Simulation summary

## GaAl (Pm-3m)
DFT (LDA) results
DOS near E<sub>F</sub> (about ±0.2 eV): 0.401 states/eV per atom
avg. Fermi velocity v<sub>F</sub>: 15.90 10⁵ m/s